Calculated properties

K4HgBi2 (space group R-3m, rhombohedral)
functional: r²SCAN+rVV10
electron effective mass m*: 0.22 m₀

NH4AgMoS4 (space group I-4, tetragonal)
functional: r²SCAN+rVV10
electron effective mass m*: 2.10 m₀

C9H15NOS (space group P-1, triclinic)
functional: r²SCAN+rVV10
electron effective mass m*: 2.30 m₀

K2Np3O8(SeO3)2 (space group P-1)
functional: r²SCAN
electron effective mass m*: 32.00 m₀

Rb2UIBr5 (space group Cm, monoclinic)
functional: r²SCAN+U
electron effective mass m*: 9.70 m₀

Li2Cr2O7·2H2O (space group Cc, monoclinic)
functional: r²SCAN
electron effective mass m*: 19.00 m₀

Cs2MnO4 (space group Pnma, orthorhombic)
functional: r²SCAN+U
electron effective mass m*: 6.40 m₀

Li4HfGeO6 (space group C2, monoclinic)
functional: r²SCAN
electron effective mass m*: 0.70 m₀

Li2SmSbSe4 (space group P2/m, monoclinic)
functional: r²SCAN
electron effective mass m*: 0.34 m₀

RbLiCuF6 (space group Imma)
functional: r²SCAN
electron effective mass m*: 1.40 m₀

Ba2SnBi2 (space group Cmc21, orthorhombic)
functional: r²SCAN+rVV10
electron effective mass m*: 0.33 m₀

BaP2 (space group Pc, monoclinic)
functional: r²SCAN+rVV10
electron effective mass m*: 0.55 m₀